Simulation summary

[r2SCAN] GeTe (R3m), polar rhombohedral structure, in biaxial tension in (10-10), equal strains in the plane, free along its normal: distance between the Ge-Te neighbours that the load stretches most (at 0% biaxial strain) = 3.297 Å, distance between the Ge-Te neighbours that the load stretches most (at 0.8% biaxial strain) = 3.331 Å, distance between the Ge-Te neighbours that the load stretches most (at 2% biaxial strain) = 3.379 Å, distance between the Ge-Te neighbours that the load stretches most (at 4% biaxial strain) = 3.459 Å